First-principles data

- (010) TaMoN surface [Cm, no. 8], 5.9 Å thick: hybrid DFT (HSE06) (remark: doubtful: the cells may differ in a second way, such as a distortion that only some of them made, so their differences needn't come from the stated change) work function 3.16 eV
- (110) RuCu2Al3 surface [P4/mmm, no. 123], 12.8 Å thick: DFT (r2SCAN) work function 4.71 eV
- (110) CoPt4Ni surface [P4/mmm, no. 123], 7.7 Å thick: DFT (PBEsol) work function 5.45 eV
- GaP [R-3m], (0001) surface, 12.7 Å film: r²SCAN+D3(BJ) work function 4.61 eV [experiment: GaP (F-43m): work function 4.7 eV]
- (110) Ti3GeC surface [Cmcm, no. 63], 12.1 Å thick: DFT (r2SCAN) work function 3.50 eV
- (110) Pd2NiAu surface [P4/mmm, no. 123], 5.9 Å thick: DFT (PBEsol) work function 5.20 eV
- Au2AgZn [P4/mmm], (110) surface, 4.2 Å film: DFT (PBEsol) (remark: doubtful) work function 4.66 eV
- (100) Ni2AuZn surface [I-4m2, no. 119], 3.7 Å thick: MGGAC work function 4.67 eV
- (10-10) CsMo3Te3 surface [P63/m, no. 176], 8.7 Å thick: revTPSS (remark: doubtful) work function 2.80 eV
- Mg2ScPd2 [P-3m1], (11-20) surface, 9.0 Å film: TM work function 3.79 eV
- (100) Ti4Nb4Rh surface [I4/mmm, no. 139], 9.6 Å thick: DFT (PBEsol) work function 3.55 eV
- (0001) Co3Si2 surface [P-3m1, no. 164], 9.3 Å thick: HISS work function 4.65 eV
- NiV2Se6 [C2/m, no. 12], freestanding sheet, 2L: vdW-DF-cx work function 5.23 eV
- (110) Ta8Sn surface [I4/mmm, no. 139], 13.9 Å thick: DFT (LDA) work function 4.65 eV
- (110) Ir3Se2Te4 surface [C2/m, no. 12], 3.9 Å thick: DFT (PBEsol) work function 4.63 eV
- Sc2Pd3Sn2 [R3m], (11-20) surface, 9.1 Å film: HISS work function 4.03 eV